We ran RPBE//rev-vdW-DF2 on CH2CH* + O* → C2H2* + OH* on Ir(100) (remark: not checked against measurements) and found that its reaction energy for separately adsorbed reactants and products is -0.81 eV.

When Hf on In's site next to a vacancy of In in bixbyite In2O3 (Ia-3) (charge -1, spin 1/2, on the In site with 6 O at a mean 2.18 Å and the In site with 6 O at a mean 2.19 Å, about C1 symmetry, nucleus: O with 4 In at 2.16 to 2.22 Å, 2.66 Å from the atom with the most spin) is calculated with r2SCAN on HSE06 geometries (remark: this charge is never the stable one; in a test radical the isotropic part was over 25% off the all-electron value), the ¹⁷O isotropic hyperfine coupling constant is -8.43 MHz and the anisotropic ¹⁷O hyperfine coupling constant b (A∥ = a + 2b) is -13.0 MHz.

We ran B3LYP-D4/C-PCM on aqueous Si-Ge scission with the HF/H3O⁺ pair as the etchant (Si(GeH3)3-GeH3 cluster for SiGe) (3 more waters included explicitly, 1 mol dm⁻³ etchant with its components already associated, proceeds directly with no adduct) (remark: this method missed its lab check; ωB97M-V's barriers for Ge and SiGe are far above those from measured etch rates) and found that its free-energy increase ΔG at 25 °C between the two states identified by ωB97M-V as setting the barrier is 163.5 kJ mol⁻¹.

When the band of the O-H stretch of weakly hydrogen-bonded OH bonded to Si (one mode per cell) at the reacting site before the step O-SiH3* + H2O → O-SiH2(OH)* + H2 (earlier: SiH3(NiPr2) binds at O-H and loses NiPr2 as HNiPr2) on hydroxylated (101) face of α-cristobalite SiO2 with 4.9 OH nm⁻² present as single silanols (1.6 nm² per periodic cell) is calculated with PBEsol, the mean length of the bonds involved in the stretch is 0.979 Å.

When one impact of a neutral 5 eV Cl atom on bare Mo(110) (incident along the normal, on a line that passes 0.87 Å from Mo at the top and 0.84 Å from Mo 2.1 Å below the top, slab at 0 K, depths below the host's highest atom, negative above it) is calculated with r2SCAN molecular dynamics (remark: one trajectory, not a mean), the distance from the projectile to the nearest atom at 72.8 fs is 2.46 Å, the distance from the projectile to the nearest atom at 177 fs is 2.87 Å, the distance from the projectile to the nearest atom at 299.5 fs is 2.43 Å, the distance from the projectile to the nearest atom at 415.9 fs is 3.03 Å and the distance from the projectile to the nearest atom at 612.8 fs is 2.31 Å.

When an intermediate of the gas-phase ligand exchange WH(O)Cl3 + BH3 → WH2(O)Cl2 + BH2Cl (singlet, with both the old and the new bonds) is calculated with ωB97X-D3(BJ), the r_W–Cl (bond cleaved in the reaction) is 2.60 Å, the tungsten-chlorine bond order from Mayer analysis for the bond that the reaction breaks is 0.41, the r_B–H (bond cleaved in the reaction) is 1.35 Å, the boron-hydrogen bond order from Mayer analysis for the bond that the reaction breaks is 0.43, the W–H separation for the bond created by the reaction is 1.82 Å and the Mayer bond order of the W–H bond formed in the reaction is 0.48.

When a Zn dopant on a Ga site adjacent to an Al dopant on a Ga site in monoclinic gallium(III) oxide (charge +1, spin 1, on the Ga site with 4 O at a mean 1.84 Å and the Ga site with 6 O at a mean 2.00 Å, about C1 symmetry, nucleus: Ga with 4 O at 1.81 to 1.91 Å, 4.82 Å from the atom with the most spin) is calculated with HSE06 (remark: the isotropic part lacks core polarization), the A_iso(⁶⁹Ga) is -31.2 MHz and the ⁶⁹Ga anisotropic hyperfine parameter b (A∥ = a + 2b) is 0.42 MHz.

We ran LAK with a full core hole on r2SCAN geometries on an O atom (neighbours Ga at 1.82 Å (which has 4 O), Zn at 1.94 Å (4 O), In at 2.07 Å (5 O)) in non-crystalline InGaZnO4 formed by cooling at 3 kelvin per picosecond (quenched structure 6, no defects, broadening of 1 eV, energy axis shifted so the ZnO peak matches experiment) (remark: such values missed their lab check; a learned potential made the glass) and found that its oxygen K-edge XAS onset (0.25 Mb cross-section threshold) is 532.16 eV, its O K-edge XAS centroid (528–548 eV) is 538.39 eV, its O K-edge XAS peak position (1st of 3 peaks) is 534.2 eV, its O K-edge absorption peak energy (2nd of 3 peaks) is 539.0 eV and its energy of the 3rd of 3 peaks in the O K-edge XAS spectrum is 545.6 eV.

We ran r2SCAN+rVV10 on rev-vdW-DF2 geometries on an ordered monolayer of the carboxylic acid C9H18O2 (R-COOH → RCOO* + ½ H2, R = octyl) on bare β-Mo2N-type tetragonal W2N(001) (5.46 molecules per square nanometre, with 1 in the computational cell) (remark: not checked against measurements) and found that its φ (uncoated substrate) is 3.92 eV.

When a neutral Ge atom on Al's site in clean (110)-oriented AlSb surface (in-plane supercell area 1.61 nm²) is calculated with r2SCAN+rVV10 (remark: this method missed its lab check), the E_seg (layer 6 → top layer), negative if favorable is -0.68 eV, the segregation energy from the sixth atomic layer to the second atomic layer, negative if favourable is -0.12 eV, the total-energy difference E_3rd layer − E_6th layer is -0.18 eV and the segregation energy from layer 6 to layer 4, negative if favorable is -0.01 eV.

When a free-standing 2.39 nm thick (110) film of ScAl (Pm-3m) (10 atomic layers, 300 K, current along [001]) is calculated with RPBE on rescaled r2SCAN geometries (remark: not checked against measurements), the width-normalized ballistic conductance is 11.9 G₀/nm, the specific ballistic conductance G_b/A is 0.381 ×10¹⁵ S/m², the ballistic G/A as a fraction of the bulk value is 1.00 and the bulk-normalized conductivity (CRTA, same τ as bulk) is 0.902.

When N2 on clean monoclinic HfO2(001) (molecular adsorption, coverage 0.95 nm⁻²) is calculated with r2SCAN+rVV10 (remark: the surface is metastable, as it has a lower form), the E_ads (negative for stable adsorption) is -0.43 eV.

We ran r2SCAN with semicore states on an O atom (bonded to 1 In and 2 Ga at 1.84 to 2.20 Å) in amorphous indium gallium zinc oxide with an atomic ratio of In:Ga:Zn = 2:3:1 (quenched structure 8, no defects) (remark: such values missed their lab check; a learned potential made the glass) and found that its ¹⁷O QCC (C_Q) is 6.12 MHz.

We ran G0W0 from r2SCAN + r2SCAN+rVV10 relaxation energies on Pd in an interstitial position in sphalerite zinc telluride (remark: a lower state may be missing; spin-orbit coupling matters here, and is left out; less sure for a partly filled d or f shell; not converged with the cell's size; not checked against measurements) and found that its ε(+/0) − E_v is 0.12 eV.

We ran PW6B95-D3(BJ)//ωB97X-D3(BJ) on gas-phase protolytic ligand exchange between RhF6 and CH3C(O)OH forming Rh(CH3C(O)O)F5 and HF (remark: the same calculation in ωB97M-V missed its lab check on activation energies) and found that its ΔH‡ for the quartet channel at T = 298 K referenced to the isolated reactants is -12.7 kJ mol⁻¹.

We ran HSE06 on a Si-centred dangling bond with three O neighbours near the interface between nitrided SiO2 and Si0.75Ge0.25(110) strained to Si (6.1 Å into the amorphous SiO2 from interface 1, total charge 0, reaction: Si• + HF → Si-F + H) (remark: one path at one site in one model; the released atom ends up bonded, not free; the reactants have a lower arrangement; not checked against measurements) and found that its initial-state energy, E_IS, with the lone neutral dangling bond and HF in the gas phase as the energy zero is -0.15 eV.